{"formula": "hafnium monosilicide", "sg": "Cmcm", "xc": "r²SCAN+rVV10", "remark": "doubtful", "average vF [10⁵ m/s]": 5.425}
{"formula": "K2Li2SSe", "sg": "P4mm", "xc": "PET-OMat-S (machine-learned potential)", "remark": "without LO-TO splitting", "highest Γ-point phonon frequency [cm⁻¹]": 373}
{"formula": "MgPtZn", "sg": "Pm", "xc": "PET-MAD-S 1.6 (machine-learned potential)", "bulk modulus B0 [GPa]": 106}
{"formula": "CsLaIn2I6", "sg": "R3", "case": "(0001) in-plane biaxial strain of +0.8%", "xc": "HSE03", "calculated direct gap Eg,dir [eV]": 2.977}
{"formula": "Ag2Zn2In2TeSe5", "sg": "P1", "xc": "r²SCAN+D4+SOC", "remark": "doubtful: it includes the strain energy of another functional's geometry", "enthalpy of formation [eV atom⁻¹]": -0.56}
{"formula": "Ba2CdSeO6", "sg": "Fm-3m", "xc": "PBEsol+D3(BJ)", "enthalpy of formation [eV atom⁻¹]": -1.88}
{"formula": "Y4RuCo", "sg": "I422", "xc": "HSE03", "volume per atom [A^3/atom]": 23.9}
{"formula": "AlBP2", "sg": "Pmn21", "xc": "LC-ωPBE", "calculated direct gap Eg,dir [eV]": 6.053}
{"formula": "ordered AlAs0.5Sb0.5", "sg": "Pmn21", "xc": "GGA-PBEsol", "enthalpy of formation [eV atom⁻¹]": -0.26}
{"formula": "Sc2YAl2N5", "sg": "R3m", "case": "(0001) in-plane biaxial strain of -1.5%", "xc": "HSE", "calculated bandgap energy [eV]": 1.13}
{"formula": "Al6P5As", "sg": "P-4m2", "xc": "SOGGA11", "volume per atom [A^3/atom]": 20.8}
{"formula": "IrPt3", "sg": "Pmmm", "xc": "HSE", "density of states within about 0.2 eV of the Fermi energy [states/eV per atom]": 0.932, "average vF [10⁵ m/s]": 3.748}
{"formula": "Sr2AlVO6", "sg": "Fm-3m", "xc": "AM05", "enthalpy of formation [eV atom⁻¹]": -3.06}
{"formula": "ordered Hf0.5Zr0.5B", "sg": "Amm2", "xc": "optB86b-vdW", "density of states within about 0.4 eV of the Fermi energy [states/eV per atom]": 0.604}
{"formula": "ScInAl2N4", "sg": "I-4", "xc": "r²SCAN", "electron effective mass [m_e]": 0.32}
{"formula": "LiAgAl2S4", "sg": "I-42m", "xc": "vdW-DF2", "elastic stiffness constant C44 [GPa]": 24.41, "Poisson's ratio (Hill)": 0.308, "longitudinal acoustic velocity (polycrystalline average) [km s⁻¹]": 5.366, "transverse elastic wave velocity in the polycrystal [km s⁻¹]": 2.827, "Debye temperature ΘD from the average sound velocity [K]": 337.4}
{"formula": "ordered Al0.25In0.75Se", "sg": "Pm-3m", "xc": "MACE-MPA-0 (machine-learned potential)", "remark": "doubtful: the cell and its end members may not have kept one structure", "ΔE_mix vs. Fm-3m InSe and Fm-3m AlSe [meV atom⁻¹]": 34.88}
{"formula": "Sr2AgZn", "sg": "Fm-3m", "xc": "r²SCAN", "enthalpy of formation [eV atom⁻¹]": -0.18}
{"formula": "B20 RuGe", "xc": "WC", "volume per atom [A^3/atom]": 14.3}
{"formula": "V4GaC2P", "sg": "P-6m2", "xc": "OFR2", "density of states within about 0.2 eV of the Fermi energy [states/eV per atom]": 0.521}
{"formula": "MgNb2Ni3", "sg": "P4/mmm", "case": "(001) in-plane biaxial strain of +0.8%", "xc": "HSE", "remark": "without LO-TO splitting", "highest Γ-point phonon frequency [cm⁻¹]": 281}
{"formula": "SrBaPCl", "sg": "P3m1", "xc": "r²SCAN", "electron effective mass [m_e]": 0.38}
{"formula": "ordered W0.8Mo0.2C", "sg": "Amm2", "xc": "HSE", "volume per atom [A^3/atom]": 10.3}
{"formula": "CsRbPdF4", "sg": "Pmmm", "xc": "r²SCAN+SOC", "calculated direct gap Eg,dir [eV]": 2.156}
{"formula": "Cd4S2SeTe", "sg": "I-42m", "xc": "r²SCAN", "electron effective mass [m_e]": 0.12}
{"formula": "Cd3Pt4Ag", "sg": "I4/mmm", "xc": "PET-OMAD-S (machine-learned potential)", "remark": "without LO-TO splitting", "highest Γ-point phonon frequency [cm⁻¹]": 184}
{"formula": "barium hexafluoroiridate(IV)", "sg": "R-3m", "xc": "optPBE-vdW", "density of states within about 0.2 eV of the Fermi energy [states/eV per atom]": 0.930, "spin polarization near EF [%]": -97.78, "largest single-site spin moment (m_max) [μB]": 0.700}
{"formula": "ordered TiGe0.5Si0.5", "sg": "Pmma", "xc": "HSE12+SOC", "calculated bandgap energy [eV]": 0.00}
{"formula": "CsY2TlSe4", "sg": "P-6m2", "xc": "HSE", "remark": "without LO-TO splitting", "highest Γ-point phonon frequency [cm⁻¹]": 230}
{"formula": "BeCdGeS4", "sg": "I-4", "xc": "GGA-PBEsol", "volume per atom [A^3/atom]": 20.4}
{"formula": "Cu2SiS3", "sg": "Cmc21", "case": "+1.5% biaxial strain in the (010) plane", "xc": "r²SCAN", "a-axis length [Å]": 11.07, "cell length b [Å]": 6.278, "lattice constant c [Å]": 6.133, "density [g/cm³]": 3.916, "mean distance to the closest neighbouring atom [Å]": 2.181, "smallest first-neighbour distance of copper [Å]": 2.284, "observed": "Cu2SiS3 (high-temperature form, Cmc21): a = 3.684, c = 6.004 Å (298 K, on the paper's own axes); unstrained Cu2SiS3 (high-temperature form, Cmc21): density 3.81 g/cm³"}
{"formula": "ordered ZnS0.25Se0.75", "sg": "Cm", "xc": "GGA-PBEsol", "volume per atom [A^3/atom]": 21.6}